Compound & Case & Functional & Remark & net growth per cycle of molybdenum at a deposition temperature of 400 °C [atoms/nm²] \\
\hline
thermal ALD of Mo on Mo(111) from Mo(N(CH3)2)4, then H2 & doses: 10 Pa for 2 s then 100 Pa for 10 s, with 5 s purges & a mean-field microkinetic model on optB88-vdW//rev-vdW-DF2 (worse than guessing on published processes) & this model missed its lab check; the model has no sink for the precursor's carbon, so any that stays limits growth; saturation is unsure, as dense layers rebuild the surface; self-limited growth, with solid MoC favoured & 0.15 \\